First-principles data

We ran PET-MAD-S 1.6 (machine-learned potential) on trigonal Ba<sub>2</sub>AlGaSn<sub>2</sub>H<sub>2</sub> [P3m1, trigonal] (1 + 1 superlattice) and found that its volume is 24.2 Å³/atom.
We ran TM on monoclinic TaVNi<sub>6</sub> [P2<sub>1</sub>/m, monoclinic] (2 + 2 superlattice) (remark: doubtful: it includes the strain energy of another functional's geometry) and found that its formation energy is -0.28 eV/atom.